DFT results

PET-OMAD-S (machine-learned potential) predicts that the (110) surface of SrCu3Ge2 in C2/m (3.9 Å film) has a surface energy γ of 1.13 J m⁻².

hybrid DFT (HSE06) gives a tetragonal Zr2MoGe2(100) slab in No. 127 (10.2 Å thick film) (remark: doubtful: it includes the strain energy of another functional's geometry) a surface energy γ of 2.51 J m⁻².

hybrid DFT (HSE06) gives an orthorhombic HfW2TiO8(100) slab in No. 44 (10.1 Å thick film) (remark: doubtful: it includes the strain energy of another functional's geometry) a surface energy γ of 0.91 J m⁻².

DFT (PBEsol) gives an orthorhombic Cd2HgTe3(100) slab in No. 31 (6.9 Å thick film) a surface energy γ of 0.25 J m⁻².

DFT-LDA gives a rhombohedral InSnSb(11-20) slab in No. 160 (6.3 Å thick film) (remark: doubtful: it includes the strain energy of another functional's geometry) a surface energy γ of 0.42 J m⁻².

PET-MAD-S 1.6 (machine-learned potential) predicts that an orthorhombic NaSr3Sb2H(100) slab in No. 71 (4.7 Å thick film) has a surface energy γ of 0.63 J m⁻².

WC predicts that an orthorhombic Rb2PdO2(010) slab in No. 36 (5.6 Å thick film) (remark: doubtful: it includes the strain energy of another functional's geometry) has a surface energy γ of 0.41 J m⁻².

DFT-LDA gives a tetragonal Sn2HgS3(100) slab in No. 139 (8.1 Å thick film) (remark: doubtful: it includes the strain energy of another functional's geometry) a surface energy γ of 0.37 J m⁻².

DFT (PBEsol) predicts that a tetragonal Mg3TiNi4(110) slab in No. 123 (4.2 Å thick film) has a surface energy γ of 1.34 J m⁻².

hybrid DFT (HSE06) predicts that a perovskite InCrO3(001) slab (7.7 Å thick film) (remark: not the ground state) has a surface energy γ of 1.61 J m⁻².

DFT (PBEsol) gives a (110) slab of tetragonal CaMoO4 (calcium molybdate) in No. 141 (5.2 Å thick film) a surface energy γ of 0.49 J m⁻².

EAM (force field) predicts that the (10-10) surface of WCo in P63/mmc (4.1 Å film) has a surface energy γ of 2.35 J m⁻².

PET-MAD-S 1.6 (machine-learned potential) predicts that the (10-10) surface of ScPd2Sn in P63/mmc (3.9 Å film) has a surface energy γ of 1.69 J m⁻².

DFT-LDA gives a tetragonal Pt7ZnSi2(100) slab in No. 139 (7.9 Å thick film) (remark: doubtful: it includes the strain energy of another functional's geometry) a surface energy γ of 2.33 J m⁻².

HISS predicts that a tetragonal Hf5Co4Zn(110) slab in No. 123 (4.4 Å thick film) (remark: doubtful: it includes the strain energy of another functional's geometry) has a surface energy γ of 2.31 J m⁻².

DFT-LDA predicts that a monoclinic CsKO(001) slab in No. 12 (6.8 Å thick film) (remark: doubtful: it includes the strain energy of another functional's geometry) has a surface energy γ of 0.30 J m⁻².